Simulation summary

Q: What does PBEsol give for ordered Cd0.25Zn0.75Se0.25Te0.75 [No. 123]?
A: The average volume per atom is 22.8 A^3/atom.